Simulation summary

| compound | symmetry | case | theory | remark | result |
|---|---|---|---|---|---|
| bare monoclinic HfO2(001) | - | surface Hf atom (bonded to 6 O, and to Cl of the adsorbate; 0.6 Å below the adsorbate-free surface's top heavy atom) beside intact adsorbed MoO2Cl2, coverage 0.95 per nm² | r2SCAN ΔSCF on r2SCAN+rVV10 geometries | its lab check passed, but had no case like this; the surface is metastable, as it has a lower form; partly dissociated, with a bond stretched by over 18%; at best metastable, as a reacted form is lower; a bond of the surface opens; less sure for a transition metal in a compound | XPS chemical shift of Hf 4f7/2 from the substrate component 0.07 eV; Hf 4f7/2 CLS in the initial-state approximation, relative to the substrate peak -0.01 eV; final-state term of ΔE$_{B}$(Hf 4f7/2) relative to the substrate peak 0.08 eV |
| amorphous In-Ga-Zn oxide (In:Ga:Zn = 10:1:1) | - | O atom (bonded to 2 In and 1 Ga; 2.94 Å from the defect) at an O vacancy holding one H (charge -1; as H on metal; the missing O was bonded to 3 In; nearest metals Ga at 1.6 Å, In at 2.1 Å, In at 2.1 Å, In at 2.2 Å and In at 3.9 Å) | HSE06 on r2SCAN geometries | such values missed their lab check; a learned potential made the glass; it may ionize in a larger cell; metals trap two of the electrons, and in HSE06 such forms are almost never as stable as charge +1 | nuclear quadrupole coupling constant C_Q of ¹⁷O 4.28 MHz |
| hydroxylated (101) surface of α-cristobalite SiO$_{2}$, 4.9 OH nm⁻², all single silanols | - | reaction O-Hf(C5H5)(NMe2)2* + H2O → O-Hf(C5H5)(NMe2)(OH)* + HNMe2 (co-reactant's ligand exchange; following O-H* + HfCp(NMe2)3 → O-Hf(C5H5)(NMe2)2* + HNMe2; the grafted Hf is bonded to one O of the surface), lateral cell area of 1.63 nm² | r2SCAN+rVV10 | - | ZPE contribution to the adsorption energy of the precursor state before reaction 0.11 eV; zero-point energy correction to the reaction energy from the separated reactants to the separated products 0.08 eV |
| the gas-phase dissociative electron attachment e⁻ + HfI(NMe2) → HfI + NMe2⁻ | - | - | ωB97M-V//ωB97X-D3(BJ) | not checked against measurements | E$_{th}$ (thermochemical, 0 K) 3.64 eV |
| the gas-phase ion-pair formation e⁻ + SbCl3(OH2) → SbCl2(OH2)⁺ + Cl⁻ + e⁻ | - | - | r2SCAN-D4//ωB97X-D3(BJ) | not checked against measurements | E$_{th}$ (thermochemical, 0 K) 7.05 eV |
| Σ27 (115)[1-10] symmetric tilt grain boundary in fluorite NiSi2 | - | - | r2SCAN + Landauer transport | this method missed its lab check on pure metals' clean boundaries; may not be converged | RA 4.11 fΩ m²; 1 − T̄ (T̄ = mean electron transmission probability) 68.4 %; area-normalised Landauer conductance, G/A 0.1663 ×10¹⁵ S/m² |
| Mo on B's site in free-standing monolayer h-BN | - | - | r2SCAN+rVV10 with spin–orbit coupling | the electrons may not be bound; such values missed their lab check | acceptor level (0/-) above E$_{v}$ 4.59 eV; vacuum-referenced (0/-1) charge transition level -1.45 eV |
| silicon (100) surface in the 2×1 reconstruction with one chlorine atom at each end of every dimer | - | etch step (*Ge)(*Si)(*SiCl)SiCl + HCl(g) → (*Ge)(*SiCl)SiCl2 + *SiH (HCl breaking the Si-Si back bond; Ge in place of one of the site's Si neighbours), 1.18 nm² slab model | rev-vdW-DF2//r2SCAN+rVV10 | not checked against measurements | pre-reaction adsorption energy (negative = favorable) -0.14 eV; E$_{rxn}$ (product minus isolated reactants) 0.08 eV |
| pristine Ru(0001) | - | band of the antisymmetric C-H stretch of CH3 bonded to N (the lower in wavenumber of 2 such; 4 modes per cell) at the reacting site after the step Hf(NMe2)4 → Hf(NMe2)3* + NMe2*, A$_{cell}$ = 1.0 nm² | PBEsol | the product may have lower forms | average length of the bonds undergoing the stretching vibration 1.114 Å |
| amorphous Al$_{2}$O$_{3}$/amorphous In$_{3}$GaZn$_{2}$O$_{8}$ heterostructure | - | Al atom (bonded to 5 O at 1.82 to 2.06 Å; 2.3 Å from the defect's centre; 5.5 Å into the amorphous Al2O3 from the interface) at an O vacancy (charge +2; 4.2 Å into the amorphous Al2O3 from the interface) in a stack | PBEsol ΔSCF on HSE06 geometries | atoms' shifts narrowly missed their lab check; one small model of the interface; includes a wider rearrangement of the stack; the frozen core made Al's shifts 12% off in test molecules | Al 2p BE shift (reference: mean peak position inside the amorphous Al$_{2}$O$_{3}$, defect absent) 0.89 eV; Al 2p initial-state shift with respect to the average binding energy in the interior of the amorphous Al$_{2}$O$_{3}$ without the defect 0.81 eV; final-state contribution to the Al 2p core-level shift relative to the mean line inside defect-free amorphous Al$_{2}$O$_{3}$ 0.08 eV |
| alpha-Al2O3 | R-3c | N on O's site next to N on O's site, charge -1, spin 1/2, about C1 symmetry | PBEsol on HSE06 geometries | - | net spin magnetization summed over all Al sites 0.06 electrons; net spin magnetization summed over all N sites 0.83 electrons; net spin magnetization summed over all O sites 0.11 electrons |
| aluminium nitride (AlN) | P6$_{3}$mc | N recoil, hexagonal wurtzite lattice, struck atom bound to 4 aluminum atoms, cell of 192 atoms at 0 K, a single 22.6 eV recoil in the [0.45 -1 0.55 0.56] direction, 32° from heading straight for a bonded atom, initial line of flight missing the aluminum atom 1.6 Å ahead by 1.0 Å | HSE06 on r2SCAN geometries | not checked against measurements | excess potential energy ΔE$_{pot}$ over the pristine lattice at the trajectory's highest-energy snapshot 18.56 eV |